{"formula": "Sr2OsH6", "sg": "Fm-3m", "case": "(110) surface, 10.7 Å film", "xc": "r2SCAN+SOC", "electron affinity [eV]": 1.73}
{"formula": "(110)-oriented PtAg₃Zn₄ surface", "sg": "P4/mmm, #123", "case": "10.2 Å film", "xc": "HSE06", "remark": "doubtful: it includes the strain energy of another functional's geometry", "surface energy [J/m2]": 1.08}
{"formula": "Sn₃Ge₄Si₅", "sg": "Pm, #6", "case": "Si-site B (site 3 of 5), 1 in 10", "xc": "r2SCAN+rVV10", "calculated gap between filled and empty levels [eV]": 0.000}
{"formula": "V₄SbSe₈", "sg": "I4̄m2, #119", "case": "neutral vanadium-on-Se antisite defect (7-fold site), 26-atom cell, from the pure elements", "xc": "HSE06", "remark": "doubtful: it includes the strain energy of another functional's geometry", "formation energy [eV]": 0.51}
{"formula": "(001)-oriented BeTl₂GeTe₄ surface", "sg": "I4̄2m, #121", "case": "6.5 Å film", "xc": "PET-OMat-S (machine-learned potential)", "surface energy [J/m2]": 0.37}
{"formula": "(001)-oriented Ta₃Au₂ surface", "sg": "I4/mmm, #139", "case": "22.8 Å film", "xc": "PBEsol", "surface energy [J/m2]": 1.90}
{"formula": "TiMoAlN", "sg": "P6₃mc, #186", "case": "Mo-site vanadium, 1 in 8", "xc": "HSE06", "substitution energy [eV]": -1.43}
{"formula": "NbFeGe", "sg": "Pnma", "case": "(100) surface, 12.5 Å film", "xc": "HSE06", "work function [eV]": 4.93}